Computed values

Within r²SCAN+rVV10, rhombohedral Na3CmCl6 in R3 is found to have a nearest neighbours (Cm–Cl) of 2.70 Å and a nearest neighbours (Na–Cl) of 2.73 Å.
Within r2SCAN, hexagonal NpB3F12 in P6_3/m is found to have a nearest neighbours (B–F) of 1.33 Å and a nearest neighbours (Np–F) of 2.44 Å.
Within r2SCAN, orthorhombic Rh5Hf3 in Cmmm is found to have a nearest neighbours (Hf–Rh) of 2.62 Å.
orthorhombic FeSe2F2 in Cmmm was studied in r²SCAN+rVV10, where its nearest neighbours (Fe–F) equals 1.92 Å and its nearest neighbours (Se–Se) equals 2.48 Å.
Within r2SCAN, cubic Pd7Sc in Fm-3m is found to have a nearest neighbours (Pd–Pd) of 2.78 Å and a nearest neighbours (Sc–Pd) of 2.78 Å.
tetragonal CoSrAs2 in P4/nmm was studied in r2SCAN, where its nearest neighbours (Co–As) equals 2.33 Å, its nearest neighbours (As–As) equals 2.80 Å and its nearest neighbours (Sr–As) equals 3.19 Å.
tetragonal Sn4Cu3IrCa2 in P-4m2 was studied in r2SCAN, where its nearest neighbours (Cu–Sn) equals 2.53 Å, its nearest neighbours (Ir–Sn) equals 2.62 Å and its nearest neighbours (Ca–Sn) equals 3.36 Å.
monoclinic SnRhLa4 in P2_1/m was studied in r2SCAN, where its nearest neighbours (La–Rh) equals 2.79 Å and its nearest neighbours (La–Sn) equals 3.30 Å.
tetragonal Zn4Pt3Ir in P4/mmm was studied in r2SCAN, where its nearest neighbours (Ir–Zn) equals 2.62 Å and its nearest neighbours (Pt–Zn) equals 2.66 Å.
NaCrGeSe3 in P21/m was studied in r²SCAN+rVV10, where its nearest neighbours (Ge–Se) equals 2.49 Å, its nearest neighbours (Cr–Se) equals 2.55 Å and its nearest neighbours (Na–Se) equals 2.89 Å.
monoclinic Ga21Ni10Tb4 in C2/m was studied in r2SCAN, where its nearest neighbours (Ni–Ga) equals 2.34 Å and its nearest neighbours (Tb–Ga) equals 2.86 Å.
monoclinic Cu12La4Ba8O27 in C2/m was studied in r2SCAN, where its nearest neighbours (Cu–O) equals 1.80 Å, its nearest neighbours (La–O) equals 2.49 Å and its nearest neighbours (Ba–O) equals 2.74 Å.
Within r2SCAN, cubic Al2La6CO in Fm-3m is found to have a nearest neighbours (La–C) of 2.55 Å, a nearest neighbours (La–O) of 2.58 Å and a nearest neighbours (La–Al) of 3.63 Å.
cubic IrRhYLa in F-43m was studied in r2SCAN, where its nearest neighbours (La–Rh) equals 3.03 Å, its nearest neighbours (Y–Ir) equals 3.03 Å and its nearest neighbours (Y–Rh) equals 3.03 Å.
Within r2SCAN, Ba2CaSi2O6 in R-3m is found to have a nearest neighbours (Si–O) of 1.63 Å, a nearest neighbours (Ca–O) of 2.28 Å and a nearest neighbours (Ba–O) of 2.95 Å.
Within r2SCAN, hexagonal Al3NiHf3Ge2 in P-62m is found to have a nearest neighbours (Ni–Al) of 2.47 Å, a nearest neighbours (Al–Ge) of 2.63 Å and a nearest neighbours (Hf–Ni) of 2.63 Å.